Compound, Symmetry, Method, r2SCAN electronic dielectric constant ε∞
InLiO2, R-3m, "r2SCAN, on the structure from r2SCAN+rVV10", 3.79